DFT results

* monoclinic Pd₂SeS₃ (P2₁), Bi-for-Se substitution (Bi_Se), 1 in 4: MACE-MPA-0 (machine-learned potential) (remark: doubtful: it includes the strain energy of another functional's geometry) energy of substitution 0.51 eV
* Sn₃Se₃S, neutral Sn antisite on the Se site (Sn_Se) (2-fold site) in a sheet, 28-atom cell: HSE06 (remark: doubtful) ionization potential (IP) 4.73 eV
* monoclinic Sn₂Pt₂SSe₇ (Cm), free-standing 2D crystal, 2 layers: r2SCAN+rVV10 theoretical direct gap Eg,dir 1.285 eV
* tetragonal NiPdTl₁₂ (I4/mmm): r2SCAN theoretical density 11.36 g/cm³, mean nearest-neighbor separation 2.970 angstrom, average distance between Pd and its 8 nearest neighbours 2.899 angstrom, average distance between Ni and its 8 nearest neighbours 2.817 angstrom
* monoclinic HfZr₃Ti₄N₄ (Pm), neutral N-site vacancy (V_N) (next to 5 Ti and 1 Zr), 24-atom cell: HSE06 DOS near EF (about ±0.4 eV) 0.403 states/eV per atom
* trigonal ZnHfN₂ (P3m1), Si-for-N substitution (Si_N) (6-fold site), 1 in 18: r2SCAN lattice parameter a 3.292 angstrom, c 5.285 angstrom, mean dopant–neighbour distance over the 6 closest atoms 2.489 angstrom, per-atom volume change ΔV/V0 2.924 %
* tetragonal BeCu₂Br₄ (100) (I4̄2m), 14.0 Å film: HSE06 theoretical band gap Eg 3.84 eV
* tetragonal ThCuAsO (100) (P4/nmm), 3.9 Å film: SG4 DOS near EF (about ±0.2 eV) 0.291 states/eV per atom
* trigonal RuCo₇Ni₄ (P3m1), Ag-for-Ni substitution (Ag_Ni) (site 4 of 4), 8.33% Ag: r2SCAN DOS near EF (about ±0.4 eV) 0.877 states/eV per atom, spin polarization near EF -55.77 %, total spin magnetic moment of the cell 46.27 μB, largest atomic spin magnetic moment 2.065 μB
* cubic Cs₂NaTiBr₆ (110) (Fm3̄m), 7.7 Å film: HSE06 (remark: doubtful) ionization potential (IP) 6.07 eV
* MnHfAs2O8 (I-4m2): r2SCAN+rVV10 (remark: not the ground state) theoretical largest gap near EF 1.842 eV, theoretical electronic gap between occupied and empty levels 1.842 eV
* tetragonal KNaGdTaO₅ (100) (P4/nmm), 8.5 Å film: PBEsol net magnetization 0.78 Bohr magnetons per atom